Calculations on GaAl5P5As (No. 25) (+6.75% [001]/[010] shear strain) with PBEsol yield a hole mass (harmonic mean over directions) of 0.313 m_e, an energy relative to the unstrained cell of 17.32 meV/atom and a shear stress of 3.955 GPa. With MACE-MPA-0 (machine-learned potential), we obtain for Cu3BiTe4 (P-43m) a shear modulus (Hill average) of 8.20 GPa, a Young's modulus (Hill average) of 23.09 GPa, an elastic constant C11 of 50.40 GPa, an elastic constant C12 of 37.14 GPa, an elastic constant C44 of 9.45 GPa and a Poisson's ratio (Hill average) of 0.407.